Calculated properties

Ti-site Mn in rutile titanium dioxide (total magnetic moment 4 μB for q = -1 and 5 μB for q = -2) was studied in DFT-r2SCAN (remark: depends on the cell's size; such values missed their lab check), where its E_rel (q = -1, from the q = -2 geometry) equals 0.94 eV, its Huang-Rhys parameter for charge state -1, from the relaxed geometry of charge state -2 equals 18, its ħω_eff, charge state q = -1, along the -1/-2 configuration coordinate equals 44 meV and its ħω_eff, charge state q = -2, along the -1/-2 configuration coordinate equals 39 meV.

Within DFT-HSE06, O-site N in rutile tin dioxide (total magnetic moment 0 μB for q = +5 and 1 μB for q = +4) (remark: it has rearranged away from the named sites; the same atoms are lower as another defect; an unsure charge correction; such values missed their lab check) is found to have an E_rel (q = +5, from the q = +4 geometry) of 1.54 eV, a Huang-Rhys parameter for charge state +5, from the relaxed geometry of charge state +4 of 53, a ħω_eff, charge state q = +5, along the +5/+4 configuration coordinate of 26 meV, an E_rel (q = +4, from the q = +5 geometry) of 1.62 eV, a Huang-Rhys parameter for charge state +4, from the relaxed geometry of charge state +5 of 52 and a ħω_eff, charge state q = +4, along the +5/+4 configuration coordinate of 28 meV.

Within DD-r2SCAN, a vacancy of O next to a vacancy of O in alpha-Al2O3 [R-3c] (net spin 1 μB at charge +1 and 0 μB at charge 0) (remark: such values missed their lab check) is found to have an E_rel (q = +1, from the q = 0 geometry) of 1.24 eV, a Huang-Rhys parameter for charge state +1, from the relaxed geometry of charge state 0 of 19, a ħω_eff, charge state q = +1, along the +1/0 configuration coordinate of 54 meV, an E_rel (q = 0, from the q = +1 geometry) of 1.19 eV, a Huang-Rhys parameter for charge state 0, from the relaxed geometry of charge state +1 of 19 and a ħω_eff, charge state q = 0, along the +1/0 configuration coordinate of 53 meV.

Within DFT-r2SCAN, antisite Si on the C sublattice next to Si-site Al in 4H-silicon carbide [No. 186] (on the quasi-cubic site of C and the quasi-cubic site of Si, net spin 0 μB at charge +1 and 1 μB at charge 0) (remark: such values missed their lab check) is found to have an E_rel (q = +1, from the q = 0 geometry) of 0.37 eV, a Huang-Rhys parameter for charge state +1, from the relaxed geometry of charge state 0 of 9.0, a ħω_eff, charge state q = +1, along the +1/0 configuration coordinate of 34 meV, an E_rel (q = 0, from the q = +1 geometry) of 0.43 eV, a Huang-Rhys parameter for charge state 0, from the relaxed geometry of charge state +1 of 10 and a ħω_eff, charge state q = 0, along the +1/0 configuration coordinate of 35 meV.

Within DFT-HSE06, As on N's site next to interstitial N in wurtzite GaN [P63mc] (net spin 1 μB at charge 0 and 0 μB at charge -1) (remark: the pair isn't bound at some charges; such values missed their lab check) is found to have an E_rel (q = 0, from the q = -1 geometry) of 0.58 eV, a Huang-Rhys parameter for charge state 0, from the relaxed geometry of charge state -1 of 19, a ħω_eff, charge state q = 0, along the 0/-1 configuration coordinate of 26 meV, an E_rel (q = -1, from the q = 0 geometry) of 0.52 eV, a Huang-Rhys parameter for charge state -1, from the relaxed geometry of charge state 0 of 17 and a ħω_eff, charge state q = -1, along the 0/-1 configuration coordinate of 25 meV.

Within DFT-HSE06, substitutional Cr in C (carbon) [No. 227] (total magnetic moment 2 μB for q = 0 and 1 μB for q = -1) (remark: such values missed their lab check) is found to have an E_rel (q = 0, from the q = -1 geometry) of 0.03 eV, a Huang-Rhys parameter for charge state 0, from the relaxed geometry of charge state -1 of 0.32, a ħω_eff, charge state q = 0, along the 0/-1 configuration coordinate of 88 meV, an E_rel (q = -1, from the q = 0 geometry) of 0.03 eV, a Huang-Rhys parameter for charge state -1, from the relaxed geometry of charge state 0 of 0.32 and a ħω_eff, charge state q = -1, along the 0/-1 configuration coordinate of 88 meV.

Within DD-r2SCAN, P on Si's site next to a vacancy of Si in alpha-quartz SiO2 [P3221] (net spin 0 μB at charge -1 and 1 μB at charge -2) (remark: a lower electronic state was found; one charge is never the lowest (negative U); such values missed their lab check) is found to have an E_rel (q = -1, from the q = -2 geometry) of 5.08 eV and an E_rel (q = -2, from the q = -1 geometry) of 4.67 eV.

Y on Zr's site next to interstitial H in HfZrO4 [Pc] (net spin 0 μB at charge 0 and 1 μB at charge -1) was studied in DD-r2SCAN (remark: one charge is never the lowest (negative U); such values missed their lab check), where its E_rel (q = 0, from the q = -1 geometry) equals 1.28 eV, its Huang-Rhys parameter for charge state 0, from the relaxed geometry of charge state -1 equals 24, its ħω_eff, charge state q = 0, along the 0/-1 configuration coordinate equals 48 meV and its ħω_eff, charge state q = -1, along the 0/-1 configuration coordinate equals 46 meV.